According to r2SCAN meta-GGA, the (010) surface of FrAsH (C2/m) (5.7 Å film) has an electron affinity of 0.7 eV.
At the r2SCAN meta-GGA level, a neutral Sn vacancy (10-fold site) in rhombohedral Ni₃Sn₄ (#166) (supercell size: 28 atoms) shows a mean outward shift of the defect site's first shell of neighbours of -0.058 Å and a largest shift of a host atom of 0.231 Å.
At the DFT-LDA level, orthorhombic Mg₂RuH₄ (#63) shows a calculated widest gap near the Fermi level of 0.775 eV and a calculated gap between filled and empty levels of 0.775 eV.
According to DFT (PBEsol), the (10-10) facet of hexagonal FePt₅ (#189) (8.2 Å thick) has a density of states within about 0.2 eV of the Fermi level of 1.415 states/eV per atom, a spin polarisation near the Fermi level of 3.56 % and a largest spin moment on one atom of 3.248 μB.
According to HISS, tetragonal Na₂MgSnSe₄ (#82) has a mean electron mass of 0.29 electron masses.
According to HSE06 hybrid DFT, Pt-site Fe in cubic RhPtSi (#216) (1-in-8 replacement) has a substitution energy of 1.5 eV.
At the DFT-LDA level, monoclinic Zr₂Sn₃Se₁₀ (#12) shows a hole mass (harmonic mean over directions) of 0.370 m_e.
At the r2SCAN meta-GGA level, S-site P (next to 3 Cd and 1 Hg) in rhombohedral Cd₃Hg₂Zn₂S₇ (#160) (14.3% P doping) (remark: doubtful) shows a net spin moment of the cell of 0.354 μB and a largest spin moment on one atom of 0.197 μB.